Calculated properties

compound & space group & system & theory & remark & result \\
\hline
Ta2C & P-3m1 & H migration by the interstitial mechanism & RPBE on rescaled r²SCAN geometries & not checked against measurements & activation energy for migration in the (001) plane neglecting zero-point energy 0.42 eV; energy barrier to diffusion parallel to the (001) plane with zero-point vibrational energy from r2SCAN 0.39 eV \\
titanium diboride (TiB$_2$) & P6/mmm & H interstitial migration & r²SCAN+rVV10 on rescaled r²SCAN geometries & not checked against measurements & activation energy for migration in the (001) plane neglecting zero-point energy 0.53 eV; energy barrier to diffusion parallel to the (001) plane with zero-point vibrational energy from r2SCAN 0.51 eV \\
Ti$_2$AlN (titanium aluminum nitride) & P6$_3$/mmc & H interstitial migration & DFT (r2SCAN) & not checked against measurements & activation energy for migration in the (001) plane neglecting zero-point energy 0.41 eV; migration energy E$_m$ within the (001) plane including zero-point energy 0.42 eV \\
ditantalum nitride (Ta$_2$N) & P-31m & Cl interstitial migration, resting state: Cl_N + kicked-out N & DFT (r2SCAN) & not checked against measurements; the lowest interstitial has a host atom off its site, which may take a high barrier to reach; the small cell strains the saddle, raising its energy; reaching this path from the most stable site may cost more & activation energy for migration in the (001) plane neglecting zero-point energy 0.55 eV; migration energy E$_m$ within the (001) plane including zero-point energy 0.54 eV \\
titanium (Ti) & P6$_3$/mmc & C interstitial migration & r²SCAN+rVV10 on rescaled r²SCAN geometries & the same calculation in r2SCAN missed its lab check on diffusivities & activation energy for migration in the (001) plane neglecting zero-point energy 1.99 eV; energy barrier to diffusion parallel to the (001) plane with zero-point vibrational energy from r2SCAN 1.95 eV \\
titanium aluminide (TiAl) & P4/mmm & N interstitial migration & PBEsol on rescaled r²SCAN geometries & not checked against measurements; run without spin, though r2SCAN would give the crystal moments; reaching this path from the most stable site may cost more & activation energy for migration in the (001) plane neglecting zero-point energy 2.22 eV; energy barrier to diffusion parallel to the (001) plane with zero-point vibrational energy from r2SCAN 2.19 eV \\
Ru$_2$Al$_3$ intermetallic & I4/mmm & Cl interstitial migration & RPBE on rescaled r²SCAN geometries & not checked against measurements; reaching this path from the most stable site may cost more & activation energy for migration in the (001) plane neglecting zero-point energy 1.45 eV; energy barrier to diffusion parallel to the (001) plane with zero-point vibrational energy from r2SCAN 1.43 eV \\
TiSi2 & Fddd & N migration by the interstitial mechanism, with a the shortest axis and c the longest & DFT (r2SCAN) & not checked against measurements & activation energy for migration in the (001) plane neglecting zero-point energy 1.02 eV; migration energy E$_m$ within the (001) plane including zero-point energy 0.98 eV \\
ZrB2 & P6/mmm & H migration by the interstitial mechanism & PBEsol on rescaled r²SCAN geometries & not checked against measurements & activation energy for migration in the (001) plane neglecting zero-point energy 0.49 eV; energy barrier to diffusion parallel to the (001) plane with zero-point vibrational energy from r2SCAN 0.46 eV \\
Ni$_2$Al$_3$ intermetallic & P-3m1 & O interstitial migration & DFT (r2SCAN) & not checked against measurements; a lower path may have been missed; reaching this path from the most stable site may cost more & activation energy for migration in the (001) plane neglecting zero-point energy 0.88 eV; migration energy E$_m$ within the (001) plane including zero-point energy 0.87 eV \\
cobalt (Co) & P6$_3$/mmc & B interstitial migration, FM & r²SCAN on rescaled RPBE geometries & the same calculation in RPBE missed its lab check on diffusivities; this functional tends to overestimate metals' moments & activation energy for migration in the (001) plane neglecting zero-point energy 0.85 eV; migration barrier for diffusion within the (001) plane (with zero-point energy from RPBE) 0.81 eV \\
niobium trialuminide (NbAl$_3$) & I4/mmm & O interstitial migration & DFT (r2SCAN) & not checked against measurements & activation energy for migration in the (001) plane neglecting zero-point energy 0.55 eV; migration energy E$_m$ within the (001) plane including zero-point energy 0.56 eV \\